According to DD-r2SCAN + one-dimensional multiphonon theory with HSE06 coupling, the V_Si–O_C center in 4H-silicon carbide (on the hexagonal site of C and the quasi-cubic site of Si, net spin 1 μB at charge +1 and 2 μB at charge 0) (remark: may be a broken-symmetry spin state; other routes probably dominate; such values missed their lab check badly, and real capture can be far faster) has a direct MPE hole capture cross section at room temperature (initial charge 0) of 1.2e-20 cm².